Calculated properties

amorphous SiO2 with 4.1 OH per nm², C atom (in a molecule with no bond to the surface; bonded to O and 2 C; one of 2 alike) of intact adsorbed hexafluoroacetylacetone (enol), coverage 0.69 per nm² / PBEsol ΔSCF on r²SCAN+rVV10 geometries (remark: its lab check passed, but had no case like this; one small patch, and a learned potential made the glass; the surface is metastable, as it has a lower form) / C 1s core-electron binding energy (CEBE) from the adsorbate-free substrate's vacuum level on a scale anchored to one measured line: 293.63 eV